We ran VASP (PBEsol, Makov-Payne) on complex of a 4-fold coordinated vacancy with neighboring Ti and Sc atoms in HfO<sub>2</sub> for Δμ(O) = −4.5 eV (remark: Fermi level 2 eV below the conduction edge) and found that its E^f is 1.67 eV.